Computed values

Task: estimate the RPBE result for Sn substituting for Ga in GaAl (R-3m) (6.25% Sn) (remark: doubtful: the k-mesh, or the interpolation on it, may be too coarse).
Answer: density of electronic states g(E) within roughly 0.4 eV on either side of the Fermi level 0.405 states/eV per atom

Q: What does GGA-PBEsol give for Al on the Ga site (AlGa) in cubic Be4ReGa (F-43m) (1/4 substitution)?
A: The energy of substitution is -0.80 eV.

Q: What does GGA-PBEsol give for the (10-10) surface of CoCu (P-3m1) (4.3 Å film)?
A: The density of electronic states g(E) within roughly 0.2 eV on either side of the Fermi level is 0.890 states/eV per atom, the electron spin polarization in an energy window around E_F is -63.24 % and the largest local magnetic moment (spin contribution) is 1.721 μB.

Task: estimate the GGA-PBEsol result for the (010) surface of Li4SiGeO6 (Cm) (4.7 Å film).
Answer: calculated direct gap E_g,dir 4.076 eV